Formula  Symmetry  System  Method  Remark  Result
β-Si₃N₄(0001) with respective NH₂ and NH surface densities of 6.0 and 6.0 nm⁻²  -  reaction N-H* + ZnMe2 → N-ZnMe* + CH4 (first ligand exchange), cell area 1.50 nm²  r2SCAN+rVV10  -  zero-point correction to the activation barrier (from the adsorbed state) -0.12 eV; zero-point correction to the transition-state energy (relative to the separated reactants) -0.09 eV; zero-point correction to the adsorption energy before reaction 0.03 eV; zero-point correction to the reaction energy (from the separated reactants to the separated products) 0.00 eV
OH⁻-mediated Si–Si scission of SiF₃-Si(SiH₃)₂GeH₃ (a cluster representing SiGe) in aqueous medium  -  associative attack at 1 molar etchant, with 3 more water molecules included explicitly  ωB97M-V/C-PCM//B3LYP-D4  this method missed its lab check; the change with temperature is unreliable  log10 of the Eyring rate per bond in s⁻¹ (80 °C, 1 mol/L of etchant) 4.5
MoH2Cp2 adsorbed on Si-terminated tetragonal MoSi2(112) precovered with 7.3 H per nm²  -  supercell area of 1.65 nm²  RPBE//rev-vdW-DF2  the same calculation in rev-vdW-DF2 missed its lab check on clean surfaces; the surface itself rearranges  adsorption energy (negative if bound) 0.04 eV
amorphous In-Zn mixed oxide with a molar In-to-Zn ratio of 1:2  -  O atom (bonded to 2 In and 1 Zn at 1.88 to 2.13 Å), sample 4, generated by quenching, no defect introduced  HSE06 on r2SCAN geometries  such values missed their lab check; a learned potential made the glass  quadrupole coupling C_Q of ¹⁷O 2.84 MHz
OH-terminated amorphous SiO₂ (4.1 OH nm⁻²)  -  etch step (*O)3SiF + HBr(g) → (*O)2SiBrF + *OH (HBr breaking the Si-O back bond), at the silicon atom that originally has one 1.58 Å Si-F bond and 1.60, 1.61 and 1.63 Å Si-O bonds, losing the 1.63 Å bond, 1.45 nm² per cell  rev-vdW-DF2//r2SCAN+rVV10  r2SCAN+rVV10 missed its lab check on barriers; one patch of a glass that a learned potential made; one site of one small amorphous model; the reference surface relaxed to a lower form; the surface is metastable, as it has a lower form  activation barrier (from the adsorbed state) 1.18 eV; transition-state energy (relative to the separated reactants) 0.91 eV; reverse barrier 1.52 eV; overall barrier (largest rise from any state to a later one) 1.18 eV
CH₃CH₂CHC(ads) → CH₃CHCHC(ads) + H(ads) on CoSi₂(110) with mixed Co/Si termination  -  -  harmonic transition-state theory on rev-vdW-DF2  this method missed its lab check on barriers  log10 of the forward rate constant in s⁻¹ (200 °C) 3.9; log10 of the forward rate constant in s⁻¹ (300 °C) 5.3; log10 of the forward rate constant in s⁻¹ (400 °C) 6.3; log10 of the backward rate constant in s⁻¹ (300 °C, per site at unit coverages) 6.9
Sn-doped monoclinic Hf₀.₅Zr₀.₅O₂ (P21/c) with 6.25% of cation sites substituted  -  epitaxially strained to the (111) plane of the polar phase at +2% biaxial strain, in its own lowest-energy orientation, single Hf₁₅Zr₁₅Sn₂O₆₄ SQS  r2SCAN+rVV10  -  density 8.208 g/cm³; effective polar phonon frequency 340 cm-1
Ge4SeS3  P-1  Ga on Ge's site, an ordered alloy, on the 2i site with 3 S neighbours at a mean 2.44 Å  r2SCAN+rVV10  -  distance from the Ga atom to its nearest neighbour, S (charge +1) 2.31 Å; displacement of the Ga atom from the lattice site (charge +1) 0.27 Å
step SiH₂Cl₂* → SiH₂Cl* + Cl* on EtCp-precovered CoSi(100) (Co/Si termination, 1.9 EtCp nm⁻²)  -  supercell area of 1.56 nm²  optB88-vdW//rev-vdW-DF2  not checked against measurements; it may split as it lands  reaction energy (each species adsorbed separately) -0.02 eV
beta-gallium oxide  -  F–Mg defect pair (F_O–Mg_Ga), charge +1, spin 1/2, on the O site with 3 Ga at a mean 1.91 Å and the Ga site with 6 O at a mean 2.00 Å, about C1 symmetry, nucleus: O with 3 Ga at 1.85 to 1.93 Å, 2.77 Å from the atom with the most spin  DD-PBE0 on HSE06 geometries  -  isotropic ¹⁷O hyperfine coupling a -4.52 MHz; axial ¹⁷O hyperfine coupling b (A∥ = a + 2b) -5.25 MHz; quadrupole coupling eQVzz/h of ¹⁷O 6.68 MHz; net spin on the atom (in its Voronoi cell) 0.027 electrons
bare Si(001) slab with the (2×1) reconstruction  -  band of the bend of GeH bonded to Ge and two Si (2 modes per cell) at the reacting site after the step SiHCl3(g) → SiCl3* + H* (at the two atoms of one dimer (bare Ge and bare Ge)), 2.4 nm² surface cell  rev-vdW-DF2  not checked against measurements; the product may have lower forms  infrared intensity (per cell, field normal to the surface) 0.3 km/mol
a free-standing (001) film of 6 cation layers cut from polar orthorhombic (Pca21) HfO2  -  polar axis c, with 3 H2O taken up on each face per 26 Å² cell, faces named by its polarization as cut  r2SCAN+rVV10  not checked against measurements; the film left that phase as it relaxed, and what it became depends on the search; some molecules are loosely bound and turn easily; sensitive to the arrangement of H; the k-mesh can miss a band edge  ionisation energy (polarization's negative face) 4.91 eV; electron affinity (polarization's negative face) 0.69 eV